Calculated properties

[DFT (LDA)] CoRuMgSi (No. 216), neutral Ru antisite on the Co site (Ru(Co)), 32-atom cell: average DOS within approximately ±0.4 eV of the Fermi level = 0.668 states/eV per atom
[DFT (r2SCAN)] ScHf2ZrN4 (P2/m), neutral N vacancy (next to 3 Hf, 1 Sc and 2 Zr), 32-atom cell: average DOS within approximately ±0.4 eV of the Fermi level = 0.272 states/eV per atom
[DFT-PBEsol] InAg2Sr2 (No. 127): second-order elastic constant C33 = 44.04 GPa, second-order elastic constant C44 = 25.43 GPa, Poisson's ratio from the Hill-averaged bulk and shear moduli = 0.354
[r²SCAN+rVV10] Mo6TaTi2 (No. 12), neutral missing Ti atom (v(Ti)), 27-atom cell: average DOS within approximately ±0.4 eV of the Fermi level = 0.786 states/eV per atom
[hybrid DFT (HSE06)] Cd2Cu9Ca (No. 127), (100) surface, 12.4 Å film: average DOS within approximately ±0.2 eV of the Fermi level = 0.226 states/eV per atom
[DFT (LDA)] ordered Mg0.5Zn0.5Sc (No. 123), neutral Sc antisite on the Zn site (Sc(Zn)), 32-atom cell, from the pure elements (remark: doubtful: it includes the strain energy of another functional's geometry): defect formation enthalpy ΔH_f = 1.21 eV
[DFT (r2SCAN)] Pt2IrLa3 (No. 12), (100) surface, 6.9 Å film: mean nearest-neighbour (NN) spacing = 2.855 angstrom, extent of the slab's atomic coordinates along the surface normal = 5.085 angstrom, smallest interatomic separation = 2.720 angstrom
[DFT (r2SCAN)] Sn2Pd8Pt (No. 71), (001) surface, 17.8 Å film: mean nearest-neighbour (NN) spacing = 2.689 angstrom, extent of the slab's atomic coordinates along the surface normal = 16.21 angstrom, smallest interatomic separation = 2.632 angstrom
[r²SCAN+D3(BJ)] V2MgO5 (No. 63): maximum local spin moment = 0.778 Bohr magnetons
[r²SCAN+rVV10] TcF2Cl2 (No. 65), neutral Cl antisite on the Tc site (Cl(Tc)), 30-atom cell: maximum change in position of a host atom = 0.277 angstrom
[DFT (r2SCAN)] Al2ZnPdSc4 (No. 166), neutral Zn antisite on the Sc site (Zn(Sc)) (next to 4 Al, 1 Pd and 3 Zn), 32-atom cell: average outward movement of the atoms coordinating the defect site = -0.090 angstrom, maximum change in position of a host atom = 0.368 angstrom
[DFT (r2SCAN)] Sc4ZnN3 (P63/mmc), Y substituting for Sc (6-fold site), 12.5% Y: lattice constant a = 3.227 angstrom, unit-cell edge length c = 24.91 angstrom, mean dopant–neighbour distance over the 6 closest atoms = 2.395 angstrom, relative variation of the volume per atom = 3.393 %